Calculated properties

ZnCdSi2As4 [I-4, No. 82], +1% (100) biaxial strain by TPSS => calculated band gap 0.95 eV
CuKCs2F6 [Fm-3m, No. 225], -1.6% (111) biaxial strain by HSE12 => calculated band gap 5.09 eV
GaAlIn4As4Sb2 [P1, No. 1] by r²SCAN+SOC (remark: doubtful: the gap is so narrow that the bands may be crossed or inverted) => calculated band gap 0.08 eV
Zr3SiO8 [I-42m, No. 121] by LDA => calculated band gap 3.93 eV
SnZnSe [P3m1, No. 156], fixed HgSnSe cell by r²SCAN+SOC => calculated band gap 0.00 eV
SnGe3Se3Te [Pm, No. 6], -2.4% (001) biaxial strain by HSE06 => calculated band gap 0.50 eV
VSrF6 [R-3m, No. 166], fixed BaVF6 cell by r²SCAN-L => calculated band gap 0.50 eV
BeMg2S3 [Cc, No. 9] by HSEsol+SOC => calculated band gap 4.19 eV
wurtzite beryllium monosulfide [P6_3mc, No. 186], +1% (0001) biaxial strain by PBEsol => calculated band gap 3.57 eV [measured: unstrained BeS (F-43m): band gap 5.5 eV]
In2Al3AsSb4 [R3m] by HSE06 => calculated band gap 0.42 eV
Cd3Zn3S2Se4 [P3m1], -0.8% uniaxial strain along [1-100] by HSE06 => calculated band gap 1.76 eV
α-calcium difluoride, initially fluorite-type by LDA => calculated band gap 7.37 eV [measured: band gap 12.0 eV (298 K)]
MgLu3O [Pm-3m], +2% biaxial strain in the (111) plane by SCAN+rVV10 => calculated band gap 0.00 eV
Sn2Zn4CdMg5 [I4/mmm, No. 139] by HISS => calculated band gap 0.00 eV
CsCoO2 [P4/nmm] by HSE06 (remark: not the ground state) => calculated band gap 2.69 eV
ScGd3C [Pm-3m, No. 221] by PBEsol+SOC => calculated band gap 0.00 eV